Calculated properties

## rhombohedral BaBiO3 (R-3), +1.6% uniaxial strain along [0001]
r2SCAN+D3(BJ) results
strain-induced change in total energy: 1.683 meV atom⁻¹
uniaxial stress (+ tensile, − compressive): 2.034 GPa